Calculated properties

strontium phosphide Sr₃P₂ (C2/m, no. 12); PET-OMat-S (machine-learned potential); formation enthalpy: -1.07 eV atom⁻¹ [measured: Sr3P2 (phase not stated): formation enthalpy -152 kcal/mol, or -1.32 eV/atom (298 K)]
ZnTe (P6422); PET-MAD-S 1.6 (machine-learned potential); minimum optical phonon frequency ω_min at the Γ point (imaginary modes negative): 54.24 cm^-1
Al3 In1 S2 Si2 (C2, no. 5); mBEEF; mixing enthalpy with respect to I4̄2d Al₂SiS and I4̄2d In₂SiS: -1.980 meV atom⁻¹
wurtzite GaN (P6₃mc, no. 186), -1% (101̄0) biaxial strain; r2SCAN meta-GGA; calculated minimum direct band gap: 2.374 eV [measured: unstrained GaN (wurtzite, P63mc): band gap 3.4 eV (at Γ)]